Computed values

## IrPt3Si4Sr4 in I-42m
PBEsol results
remark: doubtful
excess enthalpy over a mechanical mixture of P4/nmm SrIrSi and P4/nmm SrPtSi: -5.149 meV atom⁻¹